r2SCAN gives silicon(IV) oxide (space group P3121) (α-quartz structure, in tension along [2-1-10], other stresses relaxed) (remark: not checked against measurements; very rough; only a few wavevectors were tested) an ideal strength (true stress, limited by phonon instability) of 34.6 GPa and an engineering strain at which the crystal first becomes unstable in tension of 25.5 %. PBEsol predicts that nickel (space group Fm-3m) (in shear on (110) along [001], other stresses relaxed) (remark: not checked against measurements; approximate; only a few wavevectors were tested) has an elastic-instability-limited theoretical strength (true stress) of 22.7 GPa and a critical engineering shear strain γ_c for the first lattice instability of 17.1 %. r2SCAN gives titanium monoaluminide (space group P4/mmm) (L10 structure, under a constant hydrostatic tension of 2 GPa, in tension along [001], other stresses relaxed, stress and strain counted from the hydrostatic state) (remark: not checked against measurements; approximate; only a few wavevectors were tested) an ideal strength (true stress, limited by phonon instability) of 5.08 GPa and an engineering strain at which the crystal first becomes unstable in tension of 4.0 %. r2SCAN predicts that RuSi (space group Pm-3m) (in shear on (110) along [001], other stresses relaxed) (remark: not checked against measurements; approximate; only a few wavevectors were tested) has an ideal strength (true stress, limited by phonon instability) of 10.9 GPa and a critical engineering shear strain γ_c for the first lattice instability of 11.8 %.